Computed values

amorphous In-Ga-O with In:Ga = 1:5, O atom (neighbours Ga at 1.85 Å (which has 4 O), Ga at 1.91 Å (4 O), Ga at 1.96 Å (4 O); 2.23 Å from the defect) at an O vacancy (charge +2; the missing O was bonded to 3 Ga; nearest metals Ga at 1.8 Å, Ga at 2.3 Å, Ga at 2.4 Å, Ga at 2.5 Å and In at 3.5 Å), 1 eV broadening applied, energy calibrant: measured ZnO peak / LAK with a full core hole on r²SCAN geometries (remark: not checked against measurements; a learned potential made the glass) / O K-edge absorption intensity at the top of peak 1 of 2 (as a cross section) 1.46 Mb / σ_abs at O K-edge peak 2 of 2 0.73 Mb
amorphous In-Ga-Zn oxide (In:Ga:Zn = 2:3:1), O atom (neighbours Zn at 1.98 Å (which has 5 O), In at 2.14 Å (6 O), In at 2.22 Å (4 O), In at 2.35 Å (6 O); 3.53 Å from the defect) at an O vacancy (charge 0; the missing O was bonded to 1 In, 1 Ga and 1 Zn; nearest metals In at 1.8 Å, Ga at 2.0 Å, Zn at 2.2 Å, In at 3.3 Å and In at 3.5 Å), 1 eV broadening, energy scale calibrated to ZnO's measured peak / LAK with a full core hole on r²SCAN geometries (remark: not checked against measurements; a learned potential made the glass; includes a lasting rearrangement of the glass) / O K-edge absorption intensity at the top of peak 1 of 2 (as a cross section) 1.19 Mb / σ_abs at O K-edge peak 2 of 2 0.63 Mb
amorphous In-Ga-Zn oxide (In:Ga:Zn = 1:4:1), O atom (neighbours Ga at 1.84 Å (which has 4 O), Ga at 1.88 Å (5 O), Ga at 1.93 Å (5 O)), defect-free, quenched sample 8, 1 eV broadening, energy scale calibrated to ZnO's measured peak / r²SCAN with half a core hole (remark: not checked against measurements; a learned potential made the glass) / O K-edge absorption intensity at the top of peak 1 of 4 (as a cross section) 1.17 Mb / σ_abs at O K-edge peak 2 of 4 0.98 Mb / O K-edge absorption cross section at the 3rd of 4 peaks 1.01 Mb / O K-edge XAS peak cross-section (peak 4 of 4) 0.59 Mb
amorphous In-Zn-O with In:Zn = 1:3, O atom (neighbours Zn at 2.09 Å (which has 4 O), In at 2.17 Å (6 O), In at 2.26 Å (6 O), In at 2.27 Å (6 O), Zn at 2.34 Å (4 O)), quenched structure 7 without defects, reorganized into a lower-energy form, spectrum broadened by 1 eV, energy scale aligned using the measured ZnO peak / r²SCAN with half a core hole (remark: not checked against measurements; a learned potential made the glass) / O K-edge absorption intensity at the top of peak 1 of 3 (as a cross section) 1.16 Mb / σ_abs at O K-edge peak 2 of 3 1.05 Mb / O K-edge absorption cross section at the 3rd of 3 peaks 0.42 Mb